DFT results

compound & space group & system & experiment & method & remark & calculated band gap [eV] \\
\hline
SrAu$_{2}$Ga$_{2}$Sn & P$\bar{3}$m1, no. 164 & - & - & HSE12s & - & 0.00 \\
InBiO$_{2}$ & - & (10$\bar{1}$0)-cut slab, about 9 Å thick (on the ordered crystal's own axes), with Sb for the outermost Bi & - & HSE06 & - & 0.00 \\
LaPd$_{4}$Hg & F$\bar{4}$3m, no. 216 & - & - & HSE06 & - & 0.00 \\
ordered ZnW$_{0.5}$Mo$_{0.5}$N$_{2}$(11$\bar{2}$0) surface & P$\bar{6}$m2, no. 187 & 5.8 Å film & - & HSE06 & doubtful: the run may have ended in a false, metastable or unconverged electronic or spin state & 0.00 \\
InAlGa₃BP₆ & Cm & - & - & HSE06 & - & 1.46 \\
ordered VSnS$_{1.5}$Se$_{2.5}$ & Cm, no. 8 & - & - & HSE12s & - & 0.00 \\
HfIr5Al4 & P4/mmm & (110) surface, 4.2 Å film & - & HSE06 & - & 0.00 \\
Pb$_{3}$SnO$_{6}$ & R$\bar{3}$, no. 148 & - & - & HSEsol & - & 1.69 \\
BaAg2Ge2 & - & (100) film, about 9 Å thick, with Cu for the outermost Ag & - & HSE06 & - & 0.00 \\
Sn3S2Se4 & - & sheet & - & HSE06 & - & 1.56 \\
ordered Si$_{0.5}$Ge$_{0.5}$(0001) surface & P$\bar{6}$m2, no. 187 & 19.3 Å film, hydrogen-capped & Si0.5Ge0.5 (alloy, amorphous): optical gap = 1.43 eV (film, hydrogenated a-Si,Ge:H, about 50 at.% Ge, magnetron sputtered, Tauc plot) & HSE06@PBE & - & 1.10 \\
In$_{2}$GaTeSe$_{2}$ & Cm, no. 8 & atomically thin sheet, 2 layers & - & HSE06+D3 & - & 1.71 \\
Zn$_{2}$InAl$_{2}$(100) surface & I4/mmm, no. 139 & 7.9 Å film & - & r²SCAN+SOC & - & 0.00 \\
YPd$_{2}$Si(10$\bar{1}$0) surface & P6$_{3}$/mmc, no. 194 & 3.7 Å film & - & r²SCAN+rVV10 & - & 0.00 \\
Pb$_{4}$SnSTe$_{4}$(010) surface & Cm, no. 8 & 6.9 Å film & - & HSE03 & - & 0.48 \\
rubidium nickel tribromide & P6$_{3}$/mmc, no. 194 & - & - & PBEsol+DMFT & not the ground state & 4.46 \\